First-principles data

With r²SCAN ΔSCF on r²SCAN+rVV10 geometries, we obtain for a surface Ni atom (bonded to H and 5 Si, and to Si of the adsorbate; 0.2 Å above the adsorbate-free surface's top heavy atom) beside intact adsorbed SiH4 on clean (010)-oriented NiSi surface (Pnma convention, b shorter than a and c) (coverage = 0.89/nm2) (remark: its lab check passed, but had no case like this; the thin slab distorts; the surface is metastable, as it has a lower form; its calibration, in a metal, may not carry over; at best metastable, as a reacted form is lower) a Ni 2p3/2 binding energy (referenced to the Fermi level, calibrated to one measured line) of 853.23 eV.
With RPBE ΔSCF on r²SCAN+rVV10 geometries, we obtain for a surface Ni atom (bonded to 6 Al and 4 Ni, and to 2 O of the adsorbate; 0.2 Å below the adsorbate-free surface's top heavy atom) beside reacted O3 (split into 3 × O (on Al and Ni)) on pristine NiAl(110) (coverage = 1.08/nm2) (remark: its lab check passed, but had no case like this; other products may be lower) a Ni 2p3/2 binding energy (referenced to the Fermi level, calibrated to one measured line) of 852.31 eV and a binding energy offset of the nickel 2p3/2 photoemission peak from the substrate's own peak of -0.57 eV.